compound; symmetry; theory; mixing energy relative to SiO2 and GeO2 in the P41212 structure [meV/atom]
orthorhombic SiGeO4; C2221; DFT-PBEsol; 13.58